Simulation summary

According to rev-vdW-DF2, the band of the bend of OH bonded to Si (mixed with the motion of the slab's own bonds; Si-O stretch of OH bonded to Si; one mode per cell) at the reacting site after the step O-H* + SiH2I2 → O-SiH2I* + HI on amorphous SiO2 with 4.1 OH/nm² (1.5 nm² cell) (remark: such values missed their lab check in r2SCAN+rVV10; one small patch, and a learned potential made the glass; the product may have lower forms) has a harmonic wavenumber of 940 cm-1.
At the DFT (r2SCAN) level, S on O's site next to interstitial H in wurtzite ZnO (P63mc) (charge +1, Cs symmetry, local vibrational mode: the 4th highest of 4 found about its light atoms, mostly of atoms other than the defect's H, in a phonon gap) (remark: its lab check passed, but had no case like this; further local modes may be missing) shows a harmonic wavenumber of 327 cm-1, a harmonic frequency with the defect's H replaced by D of 323 cm-1 and a ¹⁸O-labelled mode wavenumber in the harmonic approximation (label replacing one ¹⁶O at 0.98 Å from the H of the defect) of 316 cm-1.
At the DFT-PBEsol level, the band of the scissor of SiH2 bonded to Ge and Si (one mode per cell) at the reacting site before the step SiH2* → SiH* + H* (bridging neighbouring atoms of two dimers in one row (Si and Ge)) on otherwise pristine 2×1-reconstructed silicon (001) surface (2.4 nm² cell) shows a harmonic wavenumber of 853 cm-1.
According to rev-vdW-DF2, the band of the Ge-H stretch of GeH3 bonded to Si (one mode per cell) at the reacting site after the step GeH4(g) → GeH3* + H* (at the two atoms of one dimer (bare Si and bare Si)) on clean Si0.75Ge0.25(001)-2×1 (2.4 nm² cell) (remark: the product may have lower forms) has a harmonic wavenumber of 2054 cm-1.
According to DFT (r2SCAN), a pair made of a carbon-on-silicon antisite defect and the carbon self-interstitial (C_Si–C_i) in 4H-carborundum (4H polytype, charge +2, Cs symmetry, local vibrational mode: the 4th highest of 5) (remark: may lie within the host's longitudinal optical band) has a harmonic wavenumber of 1012 cm-1 and a harmonic wavenumber for ¹²C → ¹³C isotopic substitution at both C sites of the defect of 1001 cm-1.
According to ωB97X-D3(BJ), gaseous Mo(OH)⁺ (quintet, cation of: hydroxomolybdenum) has a harmonic wave number ν̃ of vibration 1 of 3 in order of increasing energy of 577 cm-1, a harmonic wave number ν̃ of vibration 2 of 3 in order of increasing energy of 775 cm-1 and a harmonic wave number ν̃ of vibration 3 of 3 in order of increasing energy of 3844 cm-1.
According to DFT (r2SCAN), N on S's site next to interstitial H in 2H-MoS2 (P63/mmc) (2H polytype, at the measured lattice, charge 0, C3v symmetry, local vibrational mode: the 2nd highest of 5, a bend or wag of H across its bond to N, 2-fold degenerate) has a harmonic wavenumber of 886 cm-1, a harmonic frequency with the defect's H replaced by D of 683 cm-1 and a harmonic vibrational frequency with the defect's ¹⁴N replaced by ¹⁵N of 882 cm-1.
At the ωB97X-D3(BJ) level, gaseous TiHF2⁻ (triplet, anion of: difluorohydridotitanium) shows a harmonic wave number ν̃ of vibration 1 of 6 in order of increasing energy of 155 cm-1, a harmonic wave number ν̃ of vibration 2 of 6 in order of increasing energy of 182 cm-1, a harmonic wave number ν̃ of vibration 3 of 6 in order of increasing energy of 402 cm-1, a harmonic wave number ν̃ of vibration 4 of 6 in order of increasing energy of 526 cm-1, a harmonic wave number ν̃ of vibration 5 of 6 in order of increasing energy of 604 cm-1 and a harmonic wave number ν̃ of vibration 6 of 6 in order of increasing energy of 1390 cm-1.
At the HSE06 at r2SCAN's lattice level, a pair made of a silicon-on-nitrogen antisite defect and hydrogen at an interstitial site (Si_N–H_i) in beta-trisilicon tetranitride (P63/m) (charge 0, C1 but nearly Cs symmetry, local vibrational mode: the highest of 2, mainly a stretch of Si-H) shows a harmonic wavenumber of 2265 cm-1.
According to r2SCAN+rVV10, a gain peak (mostly the scissor of NH2 bonded to two Mo) in the infrared difference spectrum (after less before, reacting groups only, field normal to the surface, 20 cm-1 line width) of the step NH3 → NH2* + H* (NH3 dissociates at a bond to H) on clean Mo(110) surface (1.1 nm² cell) (remark: such values missed their lab check in r2SCAN+rVV10; the product may have lower forms) has a harmonic wavenumber of 1544 cm-1.
According to RPBE, In on Ge's site next to interstitial H in diamond-cubic Ge (Fd-3m) (at the measured lattice, charge 0, Cs symmetry, local vibrational mode: the 3rd highest of 3, a bend or wag of H across its bonds to Ge and In) (remark: the cell may be too small) has a vibrational wavenumber in the harmonic approximation using a cell with 64 sites and a single k point of 379 cm-1.
According to rev-vdW-DF2, the band of the rock of CH3 bonded to N (mixed with the antisymmetric deformation of CH3 bonded to N; the highest in wavenumber of 3 such; one mode per cell) at the reacting site after the step SiMe3(NMe2) → SiMe3* + NMe2* on Al2O3(0001) (α phase, bare surface) (1.4 nm² cell) (remark: such values missed their lab check in r2SCAN+rVV10; the product may have lower forms) has a harmonic wavenumber of 1240 cm-1.
At the DFT-PBEsol level, the band of the rock of NH2 bonded to Al (6 modes per cell) on (10-10) surface of AlN with one NH2 group bonded to each outermost aluminum and one hydrogen atom to each outermost nitrogen (0.9 nm² cell) shows an intensity-weighted band centre (harmonic) of 729 cm-1.
At the rev-vdW-DF2 level, the band of the Ge-H stretch of GeH bonded to Ge and two Si (one mode per cell) at the reacting site before the step Si-H* + Hf(NMe2)4 → Si-Hf(NMe2)3* + HNMe2 on H-saturated Si0.5Ge0.5(100)-(2×1) with one H per dimerized surface atom (1.2 nm² cell) (remark: one random arrangement of the alloy) shows a harmonic wavenumber of 1976 cm-1.
According to ωB97X-D3(BJ), gaseous RuI3⁻ (quintet, anion of: ruthenium triiodide) has a harmonic wave number ν̃ of vibration 1 of 6 in order of increasing energy of 35 cm-1, a harmonic wave number ν̃ of vibration 2 of 6 in order of increasing energy of 37 cm-1, a harmonic wave number ν̃ of vibration 3 of 6 in order of increasing energy of 55 cm-1, a harmonic wave number ν̃ of vibration 4 of 6 in order of increasing energy of 141 cm-1, a harmonic wave number ν̃ of vibration 5 of 6 in order of increasing energy of 221 cm-1 and a harmonic wave number ν̃ of vibration 6 of 6 in order of increasing energy of 221 cm-1.
At the RPBE at r2SCAN's lattice level, a pair made of the gallium vacancy and hydrogen at an interstitial site (V_Ga–H_i) in indium gallium zinc oxide (P2/m) (Ga and Zn ordered in rows, charge -2, Cs symmetry, local vibrational mode: the 2nd highest of 3, a bend or wag of H across its bond to O) shows a harmonic wavenumber of 948 cm-1.
According to PBEsol at r2SCAN's lattice, a pair made of a boron-on-gallium substitution and hydrogen at an interstitial site (B_Ga–H_i) in gallium mononitride (charge +1, Cs symmetry, local vibrational mode: the 3rd highest of 13) has a harmonic wavenumber of 937 cm-1.
According to DFT (r2SCAN), a pair made of a magnesium-on-hafnium substitution and hydrogen at an interstitial site (Mg_Hf–H_i) in ordered Hf0.5Zr0.5O2 (Pc) (polar orthorhombic phase, Hf and Zr in alternate (001) planes, charge -1, C1 symmetry, local vibrational mode: the 2nd highest of 2, a bend or wag of H across its bond to O) has a harmonic wavenumber of 896 cm-1.
At the HSE06 at r2SCAN's lattice level, a pair made of the silicon vacancy and hydrogen at an interstitial site (V_Si–H_i) in hafnium(IV) silicate (I41/amd) (charge -3, C1 but nearly Cs symmetry, local vibrational mode: the only one, mainly a stretch of O-H) shows a harmonic wavenumber of 3520 cm-1.
According to ωB97X-D3(BJ), gaseous RhH3 (name: rhodium trihydride) has a harmonic wave number ν̃ of vibration 1 of 6 in order of increasing energy of 744 cm-1, a harmonic wave number ν̃ of vibration 2 of 6 in order of increasing energy of 744 cm-1, a harmonic wave number ν̃ of vibration 3 of 6 in order of increasing energy of 781 cm-1, a harmonic wave number ν̃ of vibration 4 of 6 in order of increasing energy of 2283 cm-1, a harmonic wave number ν̃ of vibration 5 of 6 in order of increasing energy of 2283 cm-1 and a harmonic wave number ν̃ of vibration 6 of 6 in order of increasing energy of 2367 cm-1.
At the r2SCAN+rVV10 level, the band of the symmetric Ru-O stretch of OH bonded to three Ru (mixed with the skeletal bend at Ru bonded to O and 9 Ru; one mode per cell) at the reacting site after the step H2O → OH* + H* (H2O dissociates at a bond to H) on clean Ru(0001) surface (1.0 nm² cell) (remark: such values missed their lab check in r2SCAN+rVV10; the product may have lower forms) shows a harmonic wavenumber of 444 cm-1 and a vibrational wavenumber in the harmonic approximation with hydrogen exchanged for deuterium of 432 cm-1.
At the ωB97X-D3(BJ) level, gaseous InHFCl⁺ (doublet, cation of: chlorofluorohydridoindium) shows a harmonic wave number ν̃ of vibration 1 of 6 in order of increasing energy of 66 cm-1, a harmonic wave number ν̃ of vibration 2 of 6 in order of increasing energy of 179 cm-1, a harmonic wave number ν̃ of vibration 3 of 6 in order of increasing energy of 443 cm-1, a harmonic wave number ν̃ of vibration 4 of 6 in order of increasing energy of 450 cm-1, a harmonic wave number ν̃ of vibration 5 of 6 in order of increasing energy of 686 cm-1 and a harmonic wave number ν̃ of vibration 6 of 6 in order of increasing energy of 2079 cm-1.
According to RPBE at r2SCAN's lattice, a pair made of a nitrogen-on-oxygen antisite defect and the oxygen vacancy (NO–VO) in disilicon dinitride oxide (Cmc21) (charge +1, Cs symmetry, local vibrational mode: the 2nd highest of 2, in a phonon gap) (remark: its lab check passed, but had no case like this; the structure may be metastable in r2SCAN; may lie within the host's longitudinal optical band) has a harmonic wavenumber of 793 cm-1.
At the PBEsol at r2SCAN's lattice level, a pair made of a silicon-on-hafnium substitution and a silicon-on-hafnium substitution (SiHf–SiHf) in polar orthorhombic hafnium(IV) oxide (Pca21) (charge 0, C1 symmetry, local vibrational mode: the highest of 2 found about its light atoms, mostly of atoms other than the defect's Si and Si) (remark: its lab check passed, but had no case like this) shows an ω_harm (96-site cell) of 820 cm-1.